DFT results

| Formula | Symmetry | Method | Result |
|---|---|---|---|
| C5H7BrO2Pd | P-1 | r²SCAN+rVV10 | 45 component of the elastic stiffness tensor in Voigt notation 2.0 GPa; 46 component of the elastic stiffness tensor in Voigt notation -1.2 GPa; 56 component of the elastic stiffness tensor in Voigt notation -0.5 GPa |
| orthorhombic ordered Rb0.5K2.5OCl | No. 38 | r²SCAN+rVV10 shifted to the HSE06 gap | refractive index na at 589 nm 1.66; n (E ∥ b, λ = 589 nm) 1.69; refractive index for 589 nm light polarised parallel to the c-axis 1.67 |
| Sr2OBrCl | C2/m | r²SCAN+rVV10 | energy above the hull (EAH) 71 meV/atom; cohesion energy 4.70 eV atom⁻¹; density 3.83 g cm⁻³ |
| monoclinic CoTaTe2 | No. 14 | r²SCAN+rVV10 | N_3d(EF) of Co in states/(eV·Co atom) 0.35; N_5d(EF) of Ta in states/(eV·Ta atom) 0.23; N_5s(EF) of Te in states/(eV·Te atom) 0.003; N_5p(EF) of Te in states/(eV·Te atom) 0.11 |
| trigonal Ba2Pd4AlSn | No. 164 | r²SCAN | imaginary dielectric function ε2 (interband only) at 3 eV 5.7; imaginary dielectric function ε2 (interband only) at 5 eV 4.3 |
| tetragonal Ba2Sr4As3O2 | No. 139 | r²SCAN+rVV10 | absolute value of eQV_zz/h at the strontium nucleus 68.9 MHz; max. NQR freq. (Sr) 11.5 MHz; oxygen electric field gradient (Vzz) -0.06 ×10²¹ V/m²; electric field gradient asymmetry η at the oxygen nucleus 0.00; absolute value of eQV_zz/h at the oxygen nucleus 0.039 MHz; max. NQR freq. (O) 0.012 MHz |
| monoclinic Y6AsP3S2 | No. 12 | r²SCAN | ρλ along the worst axis 23.8 ×10⁻¹⁶ Ω m² |
| monoclinic La3Au7Ga4 | No. 12 | r²SCAN | number of 4s electrons per gallium atom in filled states 1.3; gallium 4s band centre (filled states only, Fermi level at zero) -6.55 eV; number of 4p electrons per gallium atom in filled states 2.3; gallium 4p band centre (filled states only, Fermi level at zero) -3.02 eV |
| rhombohedral TlAl(BO3)2 | No. 148 | r²SCAN | number of 6s electrons per thallium atom in filled states 0.8; mean energy of the filled thallium 6s states measured from the valence band edge -5.47 eV; number of 6p electrons per thallium atom in filled states 0.7; mean energy of the filled thallium 6p states measured from the valence band edge -3.38 eV; number of 3p electrons per aluminum atom in filled states 0.7; mean energy of the filled aluminum 3p states measured from the valence band edge -4.64 eV |
| monoclinic Sm2AlGe6 | No. 12 | r²SCAN | modulus of rigidity (G) 45.7 GPa; Young's modulus 116 GPa; Poisson coefficient 0.26; density 6.80 g cm⁻³; bulk modulus −V(∂P/∂V) 81.3 GPa; universal anisotropy index (5G_V/GR + KV/KR − 6) 0.52 |
| hexagonal ScHf | No. 187 | r²SCAN | imaginary dielectric function ε2 (interband only) at 3 eV 16; imaginary dielectric function ε2 (interband only) at 5 eV 6.4 |
| Mg3Pd2Pt2 | C2/m | r²SCAN | real permittivity ε′ at 633 nm -7.0; imaginary part of the dielectric constant at a wavelength of 633 nm 13 |
| orthorhombic Rb2LiPuI5 | No. 36 | r²SCAN+U | mean energy of the filled iodine 5p states measured from the valence band edge -4.01 eV |
| monoclinic Ca2MnNbO6 | No. 14 | r²SCAN+U | separation of the two highest valence bands in the VBM spin channel 0.00 eV |
| orthorhombic Cs2AgHgCl5 | No. 36 | r²SCAN+rVV10 | energy above the hull (EAH) 39 meV/atom; cohesion energy 2.81 eV atom⁻¹; density 4.41 g cm⁻³; heat of formation with spin-orbit effects included -1.465 eV atom⁻¹ |
| monoclinic KNaHfO3 | No. 15 | r²SCAN | mean atomic volume 16 Å³/atom |